First-principles data

Compound; Space group; System; Theory; Remark; Result
gas-phase reaction Hf(OMe)3(OEt) → Hf(OH)(OMe)3 + C2H4; -; -; ωB97M-V//PBE0-D3(BJ); not checked against measurements; "heat of reaction at 298 K (ΔH, negative if exothermic) 60.4 kJ mol⁻¹; G(products) − G(reactants) at 298 K and 1 bar 9 kJ mol⁻¹; G(products) − G(reactants) at 500 K and 1 bar -29 kJ mol⁻¹; G(products) − G(reactants) at 700 K and 1 bar -68 kJ mol⁻¹"
orthorhombic NiSi; Pnma; Si vacancy adjacent to Si-site As, in the lowest form on its migration path; DFT (PBEsol); not checked against measurements; "lowest principal value of the force dipole tensor (positive when it dilates the crystal) -5.0 eV; intermediate principal elastic dipole component (sign convention: positive = expansive) -3.5 eV; maximum eigenvalue of the elastic dipole tensor Pij (positive = expansive) 1.0 eV"
benzaldehyde adsorbed on Si0.5Ge0.5(100)-(2×1), with one H on each dimer atom; -; coverage 0.82 per nm², intact; RPBE-D3//r²SCAN+rVV10; "not checked against measurements; one random arrangement of the alloy; at best metastable, as a reacted form is lower in r2SCAN+rVV10"; adsorption energy E_ads (negative = exothermic) -0.36 eV
clean monoclinic HfO2(001) substrate after TiCl4 adsorption; -; coverage 0.95 per nm², reacted: split into TiCl3 (on Hf and O) and Cl (on Hf), 1 Ti-Cl bond opened; HSE06-D3//r²SCAN+rVV10; "not checked against measurements; the surface is metastable, as it has a lower form; other products may be lower"; energy of reactive adsorption from the gas phase, negative for exothermic adsorption -4.56 eV
bare amorphous InGaZnO4; -; Si atom (bonded to 3 Cl and Si, and to O of the surface) of intact adsorbed Si2Cl6, coverage 0.86 per nm²; PBEsol ΔSCF on r²SCAN+rVV10 geometries; "not checked against measurements; one small patch, and a learned potential made the glass; at best metastable, as a reacted form is lower"; chemical shift ΔEb of the silicon 2p3/2 binding energy relative to silicon bonded to 3 chlorine atoms and to silicon in Si2Cl6 vapour -0.65 eV
WSi2; I4/mmm; self-supporting film (orientation (110), thickness 0.68 nm), 3 atomic layers, with 5.6 H atoms/nm² adsorbed in an ordered layer on the top face; PBEsol + non-self-consistent spin-orbit coupling on rescaled r²SCAN geometries; -; DOS at EF per conductor atom 0.728 states/(eV atom)
TaC; Fm-3m; Mn migration by the vacancy mechanism, on C's site, paired with a vacancy of C; r2SCAN meta-GGA; "not checked against measurements; activation energies built on it missed their lab check"; "activation energy for migration in three dimensions 2.09 eV; highest saddle-point energy for solute jumps, relative to the most stable solute–vacancy pair 0.95 eV"
amorphous indium gallium zinc oxide with an atomic ratio of In:Ga:Zn = 4:2:3; -; "O atom (bonded to 4 In; 3.96 Å from the defect) at interstitial H (charge -1; as a hydroxyl; nearest metals Zn at 2.4 Å, Zn at 2.4 Å, Ga at 2.5 Å, Zn at 2.6 Å and Ga at 2.8 Å)"; r2SCAN meta-GGA; "such values missed their lab check; a learned potential made the glass; it may ionize in a larger cell; metals trap two of the electrons, and in HSE06 such forms are almost never as stable as charge +1"; "¹⁷O quadrupole coupling constant (C_Q) 2.84 MHz; electric field gradient asymmetry parameter 0.57"
bare InP(110); -; "reaction H2S(g) → SH* + H* (dissociative adsorption; SH goes to the In atom and H to the P atom) at two top atoms that surface each other across a trough (bare In and bare P), 1.47 nm² cell"; transition-state theory on rev-vdW-DF2//r²SCAN+rVV10; r2SCAN+rVV10 missed its lab check on barriers; "common logarithm of the rate coefficient in s⁻¹ for reaction from the adsorbed state at T = 400 °C 11.8; common logarithm of the rate coefficient in s⁻¹ for reaction from the adsorbed state at T = 550 °C 12.0; common logarithm of the rate coefficient in s⁻¹ for reaction from the adsorbed state at T = 700 °C 12.1"
a-Ta2O5 with a surface OH coverage of 4.7 per nm²; -; "tetrakis(dimethylamido)hafnium adsorbed on a full inhibitor layer of butylphosphonic acid (bound by BuPO3H2 + OH* → PC4H10O3* + H2O; 4.7 per nm²), 1.27 nm² cell"; r²SCAN+rVV10; "not checked against measurements; one patch of a glass that a learned potential made; the slab has a lower form"; molecular ΔE_ads (negative for binding) -0.72 eV
the reaction HCHO* → CH2* + O* on Pt(111); -; -; harmonic transition-state theory on r²SCAN+rVV10//rev-vdW-DF2; the same calculation in rev-vdW-DF2 missed its lab check on barriers; "log10 of the rate constant of the forward reaction in s⁻¹ at 200 °C -2.5; log10 of the rate constant of the forward reaction in s⁻¹ at 300 °C 0.3; log10 of the rate constant of the forward reaction in s⁻¹ at 400 °C 2.2; log10 kb (s⁻¹ per site, unit coverages) at 300 °C 0.6; log10 of the fraction of gas-phase collisions with the surface that lead to reaction at 300 °C -8.7"
amorphous SiO2 surface at a coverage of 4.1 Si-CH3 groups per nm²; -; Xe atom (no bond to the surface) of reacted XeF2 (split into Xe (with no bond to the surface), CH3F (with CH3 from the slab, with no bond to the surface) and F (on Si)), coverage 0.69 per nm²; r²SCAN ΔSCF on r²SCAN+rVV10 geometries; "its lab check passed, but had no case like this; one small patch, and a learned potential made the glass; other products may be lower"; BE(Xe 3d5/2) relative to E_vac of the surface prior to adsorption (single-line experimental calibration) 675.17 eV
SiH2Cl2* on rutile TiO2(110) fluorinated with 5.2 on-top and 5.2 bridging F per nm²; -; coverage 0.87 per nm², reacted: split into SiHF2Cl (with F2 from the surface, unbound) and HCl (unbound), 1 Si-H and 1 Si-Cl bonds opened and 1 Cl-H bond formed; r²SCAN+rVV10; "not checked against measurements; electrons probably enter the slab's conduction band, so it's sensitive to the cell and method; depends on the slab's thickness; the surface is metastable, as it has a lower form; other products may be lower"; energy of reactive adsorption from the gas phase, negative for exothermic adsorption -1.88 eV
gas-phase negative ion formation via e⁻ + SiF2(OH) → SiF(OH)⁻ + F; -; -; B2GP-PLYP-D3(BJ)//ωB97X-D3(BJ); not checked against measurements; thermodynamic threshold energy at 0 K 4.62 eV
amorphous Ga-Zn oxide (Ga:Zn = 5:1); -; "Ga atom (bonded to 4 O; 3.81 Å from the defect) at interstitial H (charge -1; as H on metal; nearest metals Zn at 1.7 Å, Ga at 1.7 Å, Zn at 3.1 Å, Ga at 3.2 Å and Zn at 3.2 Å)"; HSE06 on r²SCAN geometries; "such values missed their lab check; a learned potential made the glass; usually not the lowest form at this charge; includes a lasting rearrangement of the glass"; ⁷¹Ga quadrupole coupling C_Q (eQV_zz/h) 28.5 MHz
manganese substituted for nickel at the coincidence interface of NiAl(110) and oxygen-terminated alpha-quartz SiO2(0001); -; one solute atom per 1.74 nm², matched at 15:8 surface cells, rotated by 30°, SiO2 strained by 2.9% and 0.8%; r2SCAN meta-GGA; "this method missed its lab check; an idealized interface, with no sites tried inside the SiO2; the partner has distorted; the conductor would break within itself first; the fracture surfaces are metastable; the bare oxygen-rich face may have a lower form"; "effect of solute on work of separation, per solute atom, Rice-Wang (positive = cohesion-enhancing, negative = embrittling), NiAl-side fracture surface carrying the solute -0.48 eV; ΔW_sep/A, solute on the NiAl fracture surface -0.04 J m⁻²"